First-principles data

r2SCAN run on RaBaPo2 (No. 38) finished: energy of formation = -1.72 eV per atom
r2SCAN+rVV10 run on Be2CrO4H (No. 166) finished: energy of formation = -2.46 eV per atom
HSE06 run on CaZn(CO3)2 (No. 81) finished: energy of formation = -1.80 eV per atom
r2SCAN run on ordered Mg0.5Hg1.5Zr (No. 123) finished: energy of formation = -0.24 eV per atom
r2SCAN run on Na2PdO3 (No. 12) finished: energy of formation = -1.25 eV per atom
r2SCAN run on Tl2AgCuTe4 (No. 82) finished: energy of formation = -0.17 eV per atom
r2SCAN+U+rVV10 run on Mn3W2Br12 (No. 12) finished: energy of formation = -0.94 eV per atom
PBEsol run on Pr2AuSb4 (No. 115) finished: energy of formation = -0.79 eV per atom